AlIn₃PSb₃ (R3m)
functional: PBEsol
density of states within about 0.4 eV of the Fermi level: 0.066 states/eV per atom